First-principles data

| crystal | space group | case | theory | result |
|---|---|---|---|---|
| rhombohedral Mg6SeTe5 | R3 | +2% equibiaxial strain in (10-10) | PBEsol | wavenumber of the lowest-lying optical phonon at the Brillouin zone centre (negative if imaginary) 39.00 1/cm |
| orthorhombic TaRh2B4 | Immm | - | HSE06 | calculated E_g 0.00 eV |